First-principles data

S₃Zr₂ (R3̄, No. 148), neutral V_Zr defect (site 1 of 3), 40-atom supercell; r2SCAN; average outward displacement of the defect's nearest neighbors 0.053 Å; maximum host-atom displacement Δr_max 0.103 Å
Ba₃Cr₂NbO₉ (P3̄m1, No. 164), neutral V_Cr defect, 30-atom supercell; r2SCAN; average outward displacement of the defect's nearest neighbors 0.213 Å; maximum host-atom displacement Δr_max 0.315 Å
ordered Ge₀.₂₅Si₀.₇₅ (Pm, No. 6), neutral V_Si defect (site 11 of 12), 32-atom supercell; PBEsol; average outward displacement of the defect's nearest neighbors -0.169 Å; maximum host-atom displacement Δr_max 0.338 Å
La₂Ni₃P₄ (P4̄m2, No. 115), neutral V_P defect (3-fold site), 36-atom supercell; r2SCAN; average outward displacement of the defect's nearest neighbors 0.229 Å; maximum host-atom displacement Δr_max 0.353 Å
Ta5Rh (Cmmm), neutral Rh-on-Ta antisite (next to 2 Rh and 12 Ta), 36-atom cell; r2SCAN; average outward displacement of the defect's nearest neighbors -0.007 Å; maximum host-atom displacement Δr_max 0.123 Å
ordered KLiSe₀.₅Te₀.₅ (P4mm, No. 99), neutral Se_Te defect, 48-atom supercell; HSE06; average outward displacement of the defect's nearest neighbors -0.104 Å; maximum host-atom displacement Δr_max 0.105 Å
Li4NbFe3O12 (P2), neutral Li-on-Fe antisite (site 3 of 3), 40-atom cell; r2SCAN (remark: not the ground state); average outward displacement of the defect's nearest neighbors 0.195 Å; maximum host-atom displacement Δr_max 0.311 Å
C₅Hf₂MoZr₂ (R3m, No. 160), neutral V_Hf defect (site 1 of 2), 30-atom supercell; r2SCAN; average outward displacement of the defect's nearest neighbors 0.132 Å
B₂InTa₃ (P6₃/mmc, No. 194), neutral V_In defect, 36-atom supercell; r2SCAN; average outward displacement of the defect's nearest neighbors -0.013 Å; maximum host-atom displacement Δr_max 0.046 Å
KCN₄HO₅ (Cc, No. 9), neutral V_N defect (site 3 of 4), 24-atom supercell; r2SCAN; average outward displacement of the defect's nearest neighbors -0.390 Å; maximum host-atom displacement Δr_max 0.936 Å
Ni₇Si (Fm3̄m, No. 225), neutral V_Si defect, 32-atom supercell; r2SCAN; average outward displacement of the defect's nearest neighbors -0.018 Å; maximum host-atom displacement Δr_max 0.018 Å
Ir₂MoTa (P4/mmm, No. 123), neutral V_Ir defect, 32-atom supercell; r2SCAN; average outward displacement of the defect's nearest neighbors -0.004 Å; maximum host-atom displacement Δr_max 0.099 Å
As₃Sc₈SeTe₃ (R3̄m, No. 166), neutral V_Te defect, 30-atom supercell; r2SCAN; average outward displacement of the defect's nearest neighbors -0.080 Å; maximum host-atom displacement Δr_max 0.096 Å
F₆K₄Pb (R3̄c, No. 167), neutral V_Pb defect, 44-atom supercell; PBEsol; average outward displacement of the defect's nearest neighbors 0.155 Å; maximum host-atom displacement Δr_max 0.670 Å
HfMn₂Nb (Fm3̄m, No. 225), neutral Mn_Hf defect, 32-atom supercell; PBEsol; average outward displacement of the defect's nearest neighbors -0.078 Å; maximum host-atom displacement Δr_max 0.078 Å
BaCoFeP₂ (I4̄m2, No. 119), neutral Co_Fe defect, 25-atom supercell; r2SCAN; average outward displacement of the defect's nearest neighbors 0.025 Å; maximum host-atom displacement Δr_max 0.025 Å
InPO4 (I41/amd), neutral P vacancy, 36-atom cell; r2SCAN; average outward displacement of the defect's nearest neighbors -0.312 Å; maximum host-atom displacement Δr_max 1.431 Å
In₄Mg₉ (I4/m, No. 87), neutral V_In defect, 39-atom supercell; r2SCAN; average outward displacement of the defect's nearest neighbors -0.029 Å; maximum host-atom displacement Δr_max 0.100 Å
Au₃Ba₂GeSn₄ (P4̄m2, No. 115), neutral V_Sn defect (site 1 of 3), 30-atom supercell; r2SCAN; average outward displacement of the defect's nearest neighbors 0.111 Å; maximum host-atom displacement Δr_max 0.135 Å
Hf5Pt3 (P63/mcm), neutral Hf vacancy (5-fold site), 32-atom cell; r2SCAN; average outward displacement of the defect's nearest neighbors 0.110 Å; maximum host-atom displacement Δr_max 0.168 Å
CeTe₂ (cerium ditelluride) (P4/nmm, No. 129), neutral V_Te defect (8-fold site), 24-atom supercell; PBEsol; average outward displacement of the defect's nearest neighbors -0.159 Å; maximum host-atom displacement Δr_max 0.368 Å
WCl2Br2 (Immm, orthorhombic), neutral W-on-Br antisite (site 1 of 2), 30-atom supercell; r2SCAN+rVV10; average outward displacement of the defect's nearest neighbors -0.301 Å; maximum host-atom displacement Δr_max 0.449 Å
Sc3Zn9Al2 (C2/m), neutral Al vacancy, 28-atom cell; r2SCAN; average outward displacement of the defect's nearest neighbors -0.073 Å; maximum host-atom displacement Δr_max 0.381 Å
ordered Hf₀.₅Zr₀.₅NbS₄ (C2/m, No. 12), neutral Nb_S defect (site 4 of 4), 24-atom supercell; r2SCAN+D3(BJ); average outward displacement of the defect's nearest neighbors -0.040 Å; maximum host-atom displacement Δr_max 0.352 Å
Ca2Cu4GaSi3 (P-4m2), neutral Cu vacancy (site 3 of 3), 30-atom cell; r2SCAN; average outward displacement of the defect's nearest neighbors -0.048 Å; maximum host-atom displacement Δr_max 0.284 Å
ordered GaTe₀.₂₅Se₀.₃₇₅S₀.₃₇₅ (P1, No. 1), neutral V_Te defect (site 2 of 2), 32-atom supercell; r2SCAN+D3(BJ); average outward displacement of the defect's nearest neighbors -0.319 Å; maximum host-atom displacement Δr_max 0.363 Å
AlInN₃Sc (P3m1, No. 156), neutral Sc_Al defect (site 2 of 2), 36-atom supercell; PBEsol; average outward displacement of the defect's nearest neighbors 0.137 Å; maximum host-atom displacement Δr_max 0.170 Å
Zn₃Zr (P6₃/mmc, No. 194), neutral V_Zn defect, 24-atom supercell; r2SCAN; average outward displacement of the defect's nearest neighbors -0.020 Å; maximum host-atom displacement Δr_max 0.062 Å
ordered PtS₀.₂Se₁.₆Te₀.₂ (P3m1, No. 156), neutral V_Pt defect (site 5 of 5), 45-atom supercell; r2SCAN+D3(BJ); average outward displacement of the defect's nearest neighbors 0.010 Å; maximum host-atom displacement Δr_max 0.250 Å
AgAuK₂O₄ (Amm2, No. 38), neutral V_Au defect, 32-atom supercell; HSE06; average outward displacement of the defect's nearest neighbors 0.102 Å; maximum host-atom displacement Δr_max 0.231 Å
Ca₅HSn₃ (Fmmm, No. 69), neutral V_H defect, 36-atom supercell; r2SCAN; average outward displacement of the defect's nearest neighbors 0.229 Å; maximum host-atom displacement Δr_max 0.232 Å
KMnCl₃ (potassium manganese chloride) (P1̄, No. 2), neutral V_Mn defect, 30-atom supercell; r2SCAN; average outward displacement of the defect's nearest neighbors 0.321 Å; maximum host-atom displacement Δr_max 2.481 Å